1. layered LiMoO2 [R-3m], (11-20) surface, 4.1 Å film: revPBE (remark: doubtful: it includes the strain energy of another functional's geometry) surface energy per unit area 1.53 J/m2
2. RuNiAl₂ intermetallic [P4/mmm], (110) surface plane, film thickness 4.2 Å: DFT (PBEsol) surface energy per unit area 2.31 J/m2
3. ordered LiCl₀.₅Br₀.₅(110) [P4/mmm], film thickness 21.4 Å: PBE+D3(BJ) surface energy per unit area 0.28 J/m2
4. B27 iron monoboride(001), film thickness 6.0 Å: DFT-LDA (remark: doubtful: it includes the strain energy of another functional's geometry) surface energy per unit area 3.64 J/m2
5. strontium cadmium zinc arsenide (SrCdZnAs₂) [P3m1], (112̄0) surface plane, film thickness 6.5 Å: DFT (PBE) (remark: doubtful: it includes the strain energy of another functional's geometry) surface energy per unit area 0.54 J/m2
6. low cristobalite (silicon dioxide), (001) surface plane, film thickness 5.2 Å: DFT (PBE) (remark: doubtful: it includes the strain energy of another functional's geometry) surface energy per unit area 2.08 J/m2; vs observed: SiO2 (amorphous): mean surface energy 0.26 J/m² (296 K, total surface energy (enthalpy), heat of solution)
7. Ru₂Al₃ intermetallic [I4/mmm], (001) surface plane, film thickness 7.2 Å: LDA (VWN) (remark: doubtful: it includes the strain energy of another functional's geometry) surface energy per unit area 1.57 J/m2
8. TlIn intermetallic [Imma], (110) surface plane, film thickness 11.3 Å: MACE-MPA-0 (machine-learned potential) surface energy per unit area 0.25 J/m2